DFT results

Within HSE06 on r²SCAN geometries, a Ga atom (bonded to 5 O; to 6 O without the defect; 2.08 Å from the defect) at an O vacancy (charge +2; the missing O was bonded to 1 In, 1 Ga and 1 Zn; nearest metals Ga at 2.1 Å, Zn at 2.1 Å, In at 2.5 Å, Ga at 3.0 Å and Zn at 3.4 Å) in amorphous-phase InGaZnO4 (remark: such values missed their lab check; a learned potential made the glass) is found to have a gallium-71 quadrupolar coupling C_Q of 12.8 MHz.